Crystal & System & Theory & Remark & Shortest bond from adsorbate Cl to surface Al [Å] & Shortest bond from adsorbate Mo to surface N [Å] & Largest change in Mo-Cl bond length on adsorption [Å] \\
\hline
MoCl5 adsorbed on a bare AlN(10-10) slab & molecular adsorption, coverage 1.08 nm⁻² & r2SCAN+rVV10 & partly dissociated, with a bond stretched by over 18%; at best metastable, as a reacted form is lower in r2SCAN+rVV10 & 2.21 & 2.23 & 0.440 \\